Formula	Space group	System	Theory	Remark	Result	experiment
Zr₃RhN	-	film with its surfaces parallel to the (110) planes, approximately 9 Å thick, indexed in the ordered unit cell, with Sn on the outermost Zr sites	GGA-PBEsol	-	workfunction 4.27 eV	-
YCu₂Zn(100)	Pnma, orthorhombic	thickness t = 6.8 Å	HSE	-	density of electronic states g(E) within roughly 0.2 eV on either side of the Fermi level 0.410 states/eV per atom	-
Pd₄Au₄Bi(100)	I4/mmm, tetragonal	thickness t = 8.7 Å	HSE	-	density of electronic states g(E) within roughly 0.2 eV on either side of the Fermi level 0.367 states/eV per atom	-
V9Se8	P1	-	HSE	doubtful: it includes the strain energy of another functional's geometry	formation energy from the elements -0.79 eV/atom	-
Ba2LaRuO6	P-1	P substituting for Ru, 1 in 4	MACE-MPA-0+D3(BJ) (machine-learned potential)	not the ground state	substitution energy -3.28 eV	-
Cd₅ZnSTe₅	P3m1, trigonal	neutral Cd vacancy defect (Vac_Cd) (site 4 of 5), cell size N_atoms = 36	r2SCAN+D4	doubtful: the moment doesn't fit the electron count, so bands are partly filled on this k-mesh	total spin moment per cell 0.722 μB; maximum atom-resolved spin moment 0.071 μB	-
Sn₃Ge₁₁Si₂	P3m1, trigonal	neutral Sn-on-Ge antisite (Sn_Ge) (site 3 of 11), 48-atom supercell, elemental reference states	GGA-PBEsol	-	E_form 0.08 eV	-
MgCd₃HgO₅	Cm, monoclinic	-	MACE-MPA-0 (machine-learned potential)	-	volume 13.2 Å³ per atom	-
Hf2NiGeSi	-	(010) film, about 8 Å thick (on the ordered crystal's own axes)	GGA-PBEsol	-	workfunction 4.40 eV	-
NiGa₂Al	Cmcm, orthorhombic	-	HSE	-	calculated band gap 0.00 eV	-
Nb₈CN₃	P3̄m1, trigonal	neutral C-on-N antisite (C_N) (site 2 of 2), cell size N_atoms = 48	HSE	-	density of electronic states g(E) within roughly 0.4 eV on either side of the Fermi level 0.348 states/eV per atom	-
InGa₂Sb₃(110)	Cmc2₁, orthorhombic	thickness t = 4.3 Å	vdW-DF-cx	-	E_vac − E_VBM 4.99 eV	-
Cd5SSeTe3	Cm	(010) surface, 4.4 Å film	GGA-PBEsol	-	E_vac − E_VBM 5.57 eV	-
CaLaPd2As2	P-3m1	neutral Ca vacancy, 24-atom cell, from the pure elements	HSE	doubtful: it includes the strain energy of another functional's geometry	E_form 4.39 eV	-
Pd₅Ag(101)	P4/mmm, tetragonal	thickness t = 10.7 Å	LDA	-	density of electronic states g(E) within roughly 0.2 eV on either side of the Fermi level 1.776 states/eV per atom	-
W₃MoS₇Se	Pm, monoclinic	isolated sheet, layer number N = 1	HSE06@PBE	-	calculated band gap 2.24 eV	-
La₃Ir₃Ga₂	Cmcm, orthorhombic	-	HSE12s	-	calculated band gap 0.00 eV	-
Zr₃SiS₈	P3̄m1, trigonal	-	HSE06+D3(BJ)	doubtful	calculated band gap 0.24 eV	-
Ba6PtS5	C2/m	(010) surface, 6.7 Å film	rev-vdW-DF2	-	E_vac − E_VBM 3.52 eV	-
ScRhPtIn	I4̄m2, tetragonal	-	optB88-vdW	-	calculated band gap 0.00 eV	-
Zr₃Au₂In	P4/mmm, tetragonal	-	GGA-PBEsol	-	formation energy from the elements -0.50 eV/atom	-
Y₂Sc₃GaN₆(100)	C2/m, monoclinic	thickness t = 6.9 Å	vdW-DF-cx	-	E_vac − E_VBM 2.74 eV	-
Hg₂InSe(110)	C2/m, monoclinic	thickness t = 3.9 Å	GGA-PBEsol	-	E_vac − E_VBM 4.63 eV	-
Hf6Al2N	Fm-3m	(111) surface, 20.1 Å film	r²SCAN	-	calculated band gap 0.00 eV	-
Ag₄Au₄Al	Cm, monoclinic	-	HSE12	-	density of electronic states g(E) within roughly 0.4 eV on either side of the Fermi level 0.233 states/eV per atom	-
Ta₂Nb₉	C2/m, monoclinic	-	GGA-PBEsol	-	density of electronic states g(E) within roughly 0.4 eV on either side of the Fermi level 1.385 states/eV per atom	-
Mg₂ScSn₃	Cmmm, orthorhombic	-	GGA-PBEsol	-	frequency of the lowest Γ-point optical mode (negative values denote imaginary frequencies) 77.56 cm-1	-
SrPd₂Si₂	-	film with its surfaces parallel to the (100) planes, t ≈ 8 Å, outermost Pd atoms replaced with Pt	HISS+SOC	-	calculated band gap 0.00 eV	-
La₂Ti₂O₇(110)	C2/m, monoclinic	thickness t = 11.6 Å	vdW-DF-cx	-	E_vac − E_VBM 5.83 eV	-
R-Nb₂O₅(010)	-	thickness t = 3.8 Å	GGA-PBEsol	-	E_vac − E_VBM 6.74 eV	Nb2O5 (phase not stated): ionisation energy = 7.79 eV
tetragonal AgInS₂	-	Ag-site vanadium, with 25% vanadium	PBEsol+DMFT	-	maximum PM-phase persistent d-shell moment 3.698 μB; maximum equal-time d-shell moment 3.784 μB	-
HfTi₄C₅	C2/m, monoclinic	-	rev-vdW-DF2	doubtful: it includes the strain energy of another functional's geometry	formation energy from the elements -0.99 eV/atom	-